When H migration by the interstitial mechanism in Ta (P42/mnm) (at the highest saddle for diffusion in three dimensions, H next to 3 Ta) is calculated with DFT-r2SCAN, the lower local-mode energy ħω_⊥ of hydrogen transverse to the path (frozen host) is 220 meV and the higher vibrational energy ħω of H perpendicular to the migration path (host atoms fixed) is 238 meV.